Calculated properties

Formula	Case	Method	Remark	Result
perovskite modification of BaTiO3	(110) film at -2% biaxial strain, space group Amm2	LDA	not checked against measurements	strain energy relative to the stress-free cell 52.6 meV per formula unit; mean in-plane stress (positive if tensile) -7.7 GPa
rutile TiO2	(110) film at +3% biaxial strain, space group Ima2	r2SCAN+rVV10	not checked against measurements	strain energy relative to the stress-free cell 75.1 meV per formula unit; mean in-plane stress (positive if tensile) 11.2 GPa
perovskite SrTiO3 with 4 Ba for Sr in 8 formula units	one quasi-random cell, (001) film at -1% biaxial strain, space group P42mc	GGA-PBEsol	not checked against measurements; for one orientation of the dopants	strain energy relative to the stress-free cell 4.4 meV per formula unit; mean in-plane stress (positive if tensile) -1.6 GPa
perovskite-type SrTiO3 in which barium replaces 4 of the strontium atoms in 8 formula units	one quasi-random cell, (001) film clamped to the lattice of LaNiO3, space group P42mc	GGA-PBEsol	not checked against measurements; functionals give different forms of the perovskite cell; for one orientation of the dopants	strain energy relative to the stress-free cell 114.7 meV per formula unit; mean in-plane stress (positive if tensile) -7.3 GPa; imposed biaxial strain (positive if tensile) -3.69 %
rutile-structured TiO2 with 2 scandium substituted for titanium and 1 missing oxygen atom per 8 formula units	lowest arrangement found, (110) film at 0% biaxial strain, space group Imm2	GGA-PBEsol	not checked against measurements; for one orientation of the dopants	strain energy relative to the stress-free cell 0.0 meV per formula unit; mean in-plane stress (positive if tensile) 0.0 GPa
RP Ba3Zr2O7	(001) film at 0% biaxial strain, space group Cmcm	LDA	not checked against measurements; functionals give different space groups	strain energy relative to the stress-free cell 0.4 meV per formula unit; mean in-plane stress (positive if tensile) 0.0 GPa
rutile-structured TiO2 with 2 aluminum substituted for titanium and 1 missing oxygen atom per 8 formula units	lowest arrangement found, (100) film at +2% biaxial strain, space group P1	LDA	not checked against measurements	strain energy relative to the stress-free cell 21.8 meV per formula unit; mean in-plane stress (positive if tensile) 5.8 GPa
TiO2 in the anatase structure with Ti-site substitution of 1 Sn per 8 f.u.	(101) film at 0% biaxial strain, space group P-42m	LDA	not checked against measurements	strain energy relative to the stress-free cell 0.0 meV per formula unit; mean in-plane stress (positive if tensile) 0.0 GPa
rutile-structured TiO2 with 2 gallium substituted for titanium and 1 missing oxygen atom per 8 formula units	lowest arrangement found, (001) film at -2% biaxial strain, space group P1	GGA-PBEsol	not checked against measurements	strain energy relative to the stress-free cell 23.6 meV per formula unit; mean in-plane stress (positive if tensile) -6.2 GPa
perovskite modification of SrZrO3	(001) film at +1% biaxial strain, space group Pnma	r2SCAN+rVV10	not checked against measurements	strain energy relative to the stress-free cell 12.8 meV per formula unit; mean in-plane stress (positive if tensile) 3.0 GPa
perovskite-type SrTiO3 in which barium replaces 3 of the strontium atoms in 4 formula units	lowest arrangement found, (001) film at +1% biaxial strain, space group Pmm2	r2SCAN+rVV10	not checked against measurements; for one orientation of the dopants	strain energy relative to the stress-free cell 4.1 meV per formula unit; mean in-plane stress (positive if tensile) 1.2 GPa
perovskite SrTiO3 with 1 La for Sr and 1 Al for Ti in 4 formula units	lowest arrangement found, (111) film at 0% biaxial strain, space group P1	r2SCAN+rVV10	not checked against measurements; for one orientation of the dopants	strain energy relative to the stress-free cell 0.6 meV per formula unit; mean in-plane stress (positive if tensile) -0.1 GPa
rutile polymorph of TiO2	(001) film clamped to the lattice of MoO2, space group I-4	LDA	not checked against measurements	strain energy relative to the stress-free cell 180.1 meV per formula unit; mean in-plane stress (positive if tensile) 12.0 GPa; imposed biaxial strain (positive if tensile) 5.77 %
RP Sr3Ti2O7	(001) film clamped to the lattice of SrMoO3, space group Cmc21	LDA	not checked against measurements; functionals give different space groups	strain energy relative to the stress-free cell 94.4 meV per formula unit; mean in-plane stress (positive if tensile) 5.0 GPa; imposed biaxial strain (positive if tensile) 1.80 %